Calculated properties

gaseous GaMe(NCO) (name: (isocyanato)(methyl)gallium) was studied in binary-encounter-Bethe (BEB) theory on G0W0 levels//ωB97X-D3(BJ) (remark: not checked against measurements), where its σ_ion (total, electron impact, 10 eV) equals 0.199 Å², its σ_ion (total, electron impact, 12 eV) equals 0.576 Å², its σ_ion (total, electron impact, 15 eV) equals 1.54 Å², its σ_ion (total, electron impact, 20 eV) equals 3.85 Å², its σ_ion (total, electron impact, 30 eV) equals 7.21 Å² and its σ_ion (total, electron impact, 50 eV) equals 10.2 Å².
gaseous SnMe3(CH2SiMe3) (name: trimethyl(trimethylsilylmethyl)tin) was studied in binary-encounter-Bethe (BEB) theory on G0W0 levels//ωB97X-D3(BJ) (remark: not checked against measurements), where its σ_ion (total, electron impact, 10 eV) equals 0.0978 Å², its σ_ion (total, electron impact, 12 eV) equals 1.40 Å², its σ_ion (total, electron impact, 15 eV) equals 4.68 Å², its σ_ion (total, electron impact, 20 eV) equals 12.3 Å², its σ_ion (total, electron impact, 30 eV) equals 22.4 Å² and its σ_ion (total, electron impact, 50 eV) equals 29.7 Å².